First-principles data

Within DFT-PBEsol, boundary diffusion of N in fcc Cu along the Σ11 (113)[1$\bar{1}$0] symmetric tilt boundary (remark: the same calculation in r2SCAN missed its lab check) is found to have a solute segregation energy from the preferred site in bulk copper (negative for binding) of -0.62 eV.
Mn transport along the coincidence interface of Cu(111) with TaN(0001) of WC type, Ta-terminated (matched at 4:3 surface cells, rotated by 30°, TaN strained by -0.6% and -0.6%) was studied in DFT-PBEsol (remark: the same calculation in r2SCAN missed its lab check; an idealized interface), where its solute segregation energy from the preferred site in bulk copper (negative for binding) equals -0.17 eV.
Within DFT-PBEsol, Sn diffusion along the coincidence interface of Cu(111) with C-terminated 3C-SiC(-1-1-1) (matched at 13:9 surface cells, rotated by 13.9°, SiC strained by -1.4% and -1.4%) (remark: the same calculation in r2SCAN missed its lab check; an idealized interface) is found to have a solute segregation energy from the preferred site in bulk copper (negative for binding) of -0.25 eV.
Ag diffusion along the coincidence interface of Cu(111) with Ta-terminated trigonal Ta2N(0001) (matched at 13:9 surface cells, rotated by 13.9°, Ta2N strained by -1.2% and -1.2%) was studied in DFT-PBEsol (remark: the same calculation in r2SCAN missed its lab check; an idealized interface), where its solute segregation energy from the preferred site in bulk copper (negative for binding) equals -0.21 eV.
Within RPBE, B diffusion along the coincidence interface of Cu(111) with Ru(0001) (matched at 13:12 surface cells, rotated by 16.1°, Ru strained by -2.7% and -2.7%) (remark: the same calculation in r2SCAN missed its lab check; an idealized interface) is found to have a solute segregation energy from the preferred site in bulk copper (negative for binding) of -1.74 eV.
Within DFT-PBEsol, O diffusion along the coincidence interface of Cu(111) with Al-terminated wurtzite AlN(0001) (matched at 13:9 surface cells, rotated by 13.9°, AlN strained by -2.2% and -2.2%) (remark: the same calculation in r2SCAN missed its lab check; an idealized interface) is found to have a solute segregation energy from the preferred site in bulk copper (negative for binding) of -2.50 eV.
Mg diffusion along the coincidence interface of Cu(111) with O-terminated α-quartz SiO$_2$(0001) (matched at 4:1 surface cells, rotated by 0°, SiO2 strained by 2.8% and 2.8%) was studied in RPBE (remark: the same calculation in r2SCAN missed its lab check; an idealized interface; the defect probably lies lower away from the interface), where its solute segregation energy from the preferred site in bulk copper (negative for binding) equals -2.66 eV.
Within DFT-PBEsol, interfacial diffusion of Zn at the Cu(111)/β-Si$_3$N$_4$(0001) coincidence interface (matched at 9:1 surface cells, rotated by 0°, Si3N4 strained by -0.3% and -0.3%) (remark: the same calculation in r2SCAN missed its lab check; an idealized interface) is found to have a solute segregation energy from the preferred site in bulk copper (negative for binding) of -0.13 eV.